DFT results

[optB88-vdW//rev-vdW-DF2] the reaction Al(CH3)2Cl2* + TiCl3* → Ti(CH3)Cl3* + Al(CH3)Cl2* on Al-terminated γ-TiAl(110) (remark: the same calculation in rev-vdW-DF2 missed its lab check; the saddle is only one stage's, and another may be higher; DFT didn't follow the whole path; the saddle is mainly another motion than the bond's breaking): activation barrier from reactants adsorbed at infinite separation = 0.69 eV
[HSE06] Ga vacancy with extra H near the interface of a-SiO₂ deposited on a-InGaZnO₄, 2.6 Å into the a-InGaZnO₄ from interface 1 (remark: one site in one model; the defect moves or rebonds away from this site; includes a wider rearrangement of the stack; not checked against measurements): E_b(H) at constant q = +2 (vs. free H atom, E_b > 0 means bound) = 5.23 eV
[r²SCAN] O-site N dopant in amorphous InGaZnO (In/Ga/Zn = 3/1/2), charge +1, as N bonded to an O, with O bonded to Zn at 1.94 Å, In at 2.23 Å, and N bonded to Ga at 1.90 Å, In at 2.26 Å, In at 2.40 Å (remark: a learned potential made the glass): interatomic distance of the O–N bond = 1.531 Å, highest defect-mode frequency in the harmonic, fixed-host approximation = 756 1/cm, Bader charge of that O = -0.90 e, Bader charge of that N = -0.89 e
[PBEsol + defect scattering theory] TaAl3 [I4/mmm, tetragonal], aluminum-site chlorine, the 2b Al site, D022 structure (remark: not checked against measurements; only the initial slope, as a whole at.% may add far less; spin-orbit coupling would change it): Δρ_0,avg/c in the dilute limit = 184 μΩ cm per at.%
[a collision-limit estimate on ωB97M-V//PBE0-D3(BJ)] gas-phase reaction BMe2(acac) → BMe2 + acac, acac: acetylacetonato (remark: not checked against measurements): upper limit of log10 k∞ (k∞ in s⁻¹) at 200 °C = -39.3, upper limit of log10 k∞ (k∞ in s⁻¹) at 300 °C = -28.6, upper limit of log10 k∞ (k∞ in s⁻¹) at 400 °C = -21.2
[r²SCAN] a-InGaZnO (In:Ga:Zn = 2:1:1), O atom (bonded to 4 In; 2.94 Å from the defect) at an O vacancy (charge 0; the missing O was bonded to 2 In and 2 Zn; nearest metals In at 1.3 Å, In at 1.8 Å, Zn at 2.3 Å, Zn at 2.7 Å and Ga at 3.5 Å) (remark: such values missed their lab check; a learned potential made the glass; includes a lasting rearrangement of the glass): ¹⁷O C_Q = 2.19 MHz, asymmetry parameter η of the electric field gradient tensor = 0.77
[harmonic transition-state theory on rev-vdW-DF2] reaction Ti(CH3CH(CH3)O)4* + H* → Ti(CH3CH(CH3)O)3* + CH3CH(CH3)OH* on N/Ti-terminated TiN(100) (remark: this method missed its lab check on barriers; the saddle is only one stage's, and another may be higher; DFT didn't follow the whole path): 200 °C forward rate constant per site at unit coverages, log10(k/s⁻¹) = -4.9, 300 °C forward rate constant per site at unit coverages, log10(k/s⁻¹) = -1.5, 400 °C forward rate constant per site at unit coverages, log10(k/s⁻¹) = 0.8, log10(k_rev/s⁻¹) at 300 °C, per site at unit coverages = 9.7
[r2SCAN+SOC + Boltzmann transport with a constant mean free path] AlNi₂Ta [Fm3̄m, no. 225], cell and coordinates from the r²SCAN meta-GGA (remark: the same calculation in r2SCAN missed its lab check; the lattice has imaginary phonons at 295 K in one or more functionals): apparent charge-carrier density from the modulus of the mean Hall constant at 295 K = 2.24 ×10²² cm⁻³, Hall mobility per nanometre of carrier mean free path (T = 295 K) = 2.33 cm²/Vs
[r²SCAN] excess Ru atom in non-crystalline TaN, initially placed in the largest voids and relaxed, averaged over sites (remark: a learned potential made the glass): net Bader charge on Ru in the relaxed resting position = -0.23 e, V_B(Ru), relaxed site = 17.0 Å3, m_Ru at the local minimum = 0.0 Bohr magnetons, relaxed NN distance around Ru = 2.06 Å
[PBEsol on r2SCAN+rVV10 geometries] 6-cation-layer free-standing (001) slab of C2/m θ-Al₂O₃, indices based on a 11.8 × 2.9 × 5.6 Å unit cell, 2×1 supercell, coverage of 2 HF per 34 Å² on each side (remark: not checked against measurements; sensitive to the arrangement of H): absolute vacuum-level difference between the two surfaces = 0.00 eV
[rev-vdW-DF2//r2SCAN+rVV10] amorphous SiO₂ with an areal OH density of 4.1 groups/nm², reaction O-H* + O-Zr(NMe2)3* → (O)2Zr(NMe2)2* + HNMe2 (later ligand exchange; following O-H* + Zr(NMe2)4 → O-Zr(NMe2)3* + HNMe2; the grafted Zr is bonded to one O of the surface), 1.45 nm² slab cell (remark: r2SCAN+rVV10 missed its lab check on barriers; may be largely strain; one patch of a glass that a learned potential made): E_a = 0.12 eV
[r2SCAN+rVV10] Mg-substituted wurtzite ZnO (50% cation-site substitution), (0001) film, -2% biaxial strain, one Zn₂₄Mg₂₄O₄₈ SQS (remark: not checked against measurements): lattice parameter a = 3.182 Å, lattice parameter c = 5.244 Å
[RPBE + defect scattering theory] Si₂Ti [Fddd, no. 70], carbon at an interstitial site (Cᵢ), a < b < c axis setting (remark: not checked against measurements): Δρ_0,avg/c in the dilute limit = 14.7 μΩ cm per at.%
[LAK with a full core hole on r2SCAN geometries] a-InGaZnO (In:Ga:Zn = 5:1:3), O atom (of a hydroxyl; neighbours Zn at 2.25 Å (which has 5 O), In at 2.33 Å (6 O), In at 2.48 Å (5 O); H at 0.969 Å; 0.97 Å from the defect) at interstitial H (charge +1; as a hydroxyl; nearest metals Zn at 2.6 Å, In at 2.8 Å, Zn at 2.8 Å, In at 2.9 Å and Ga at 3.0 Å), spectrum broadened by 1 eV, photon energies calibrated using the experimental ZnO peak (remark: such values missed their lab check; a learned potential made the glass; includes a lasting rearrangement of the glass): rising-edge energy at 0.25 Mb in the O K-edge absorption spectrum = 532.74 eV, O K-edge XAS intensity-weighted average energy (IWAE, 528–548 eV) = 538.91 eV, energy position of peak 1 of 3 in the O K-edge X-ray absorption near-edge structure = 534.7 eV, energy of the 2nd of 3 maxima in the oxygen K-edge X-ray absorption spectrum = 538.3 eV, O K-edge absorption peak energy (3rd of 3 peaks) = 544.4 eV
[LAK on r2SCAN geometries] amorphous InGaZnO₄ with a low mass density of 5.53 g cm⁻³, Zn atom (bonded to 4 O; 2.72 Å from the defect) at an O vacancy holding two H (charge +2; as one H on metal and a hydroxyl; the missing O was bonded to 1 In, 1 Ga and 1 Zn; nearest metals Zn at 1.9 Å, In at 2.1 Å, Ga at 2.7 Å, Zn at 3.4 Å and Zn at 3.4 Å) (remark: such values missed their lab check; a learned potential made the glass): nuclear quadrupole coupling constant C_Q of ⁶⁷Zn = 28.2 MHz
[r²SCAN] interstitial H in amorphous In-Ga-Zn-O with an In:Ga:Zn atomic ratio of 1:1:2, charge state -1, H forms a hydroxyl on an O with three Zn neighbours (2.00, 2.05, 2.05 Å), nearest other O 1.81 Å from H (remark: a learned potential made the glass; this method's wavenumbers just missed their lab check): O-H stretching frequency in the harmonic approximation = 3431 1/cm, interatomic distance of the O–H bond = 0.980 Å, net atomic charge of H from Bader analysis = 0.62 e
[RPBE] symmetric [12̄10] tilt GB on the (303̄1) plane in hcp Ru (remark: not checked against measurements; a lower structure may exist; may depend on the cell's size): W_sep = 4.04 J/m²
[B2GP-PLYP-D3(BJ)//ωB97X-D3(BJ)] gas-phase dissociation VCl3(NHMe) → VCl3 + NHMe (remark: not checked against measurements; spin-contaminated): 0 K bond dissociation energy = 2.49 eV
[r2SCAN+rVV10] CO₂ on hydroxyl-covered monoclinic HfO₂ (1̄11) with μ1-OH, bridging OH and H₂O densities of 2.3, 2.3 and 2.3 nm⁻², respectively, not dissociated, surface concentration 0.76E14 cm-2: closest bonding distance of adsorbate O to surface Hf = 2.12 Å, closest bonding distance of adsorbate C to surface O = 1.38 Å, length of the shortest O-H···O H-bond, measured from the surface H atom to the acceptor = 1.67 Å, largest change in C-O bond length on adsorption = 0.122 Å
[rev-vdW-DF2] the reaction cyclo[CH2CH2CH2CH2CH]* → cyclo[CH2CH2CH2CHCH]* + H* on Si-terminated tetragonal MoSi2(112) (remark: not checked against measurements): reaction energy with each species adsorbed separately = 0.17 eV
[RPBE] S at the coincidence interface of Ru(0001) with Al-terminated α-Al2O3(0001), one solute per 0.76 nm² of interface, lattice-matched at 3:1 surface cells with a 30° twist, mismatch strain of -1.6% and -1.6% taken up by Al₂O₃ (remark: the same calculation in r2SCAN missed its lab check; an idealized interface, with no sites tried inside the Al2O3; the cell's two interfaces act on each other across the thin layer; a lower structure may exist): change in Griffith work of interfacial separation per solute atom (Rice-Wang, negative if embrittling), solute on the ruthenium fracture surface = -2.86 eV
[HSE06 on r2SCAN geometries] Ga-Zn-O in the amorphous phase (Ga:Zn at. ratio 2:1), Ga atom (neighbours O at 1.83, 1.83, 1.84 and 1.88 Å; nearest metal Zn at 2.84 Å; 1.45 Å from the defect) at an O vacancy (charge +1; the missing O was bonded to 3 Ga; nearest metals Ga at 1.5 Å, Ga at 2.2 Å, Ga at 2.6 Å, Zn at 3.3 Å and Ga at 3.3 Å) (remark: a learned potential made the glass; this form is never the stable one in HSE06): s contribution to the local spin moment in the PAW sphere = 0.002 electrons, n_p↑ − n_p↓ within the atomic PAW sphere = 0.005 electrons, d-orbital spin population in the atom's PAW sphere = 0.002 electrons
[LDA on r2SCAN+rVV10 geometries] unsupported (010) thin film of β-phase (C2/m) Ga₂O₃ with a thickness of 10 cation layers, Miller indices referred to a 12.2 × 3.0 × 5.8 Å cell, under +2% biaxial strain, clean surfaces (remark: not checked against measurements): surface energy σ (mean of both faces, relative to the equally strained crystal) = 1.57 J/m², energy relative to the bulk β (C2/m) phase without strain = 395.5 meV per cation, energy of the equally strained crystal that it was cut from relative to the bulk β (C2/m) phase without strain = 43.6 meV per cation, absolute vacuum-level difference between the two surfaces = 0.00 eV
[RPBE] Mo, helium at an interstitial site (Heᵢ), at the energy minimum of the migration path (remark: the same calculation in PBEsol missed its lab check): trace of the relaxation volume tensor = 6.7 Å3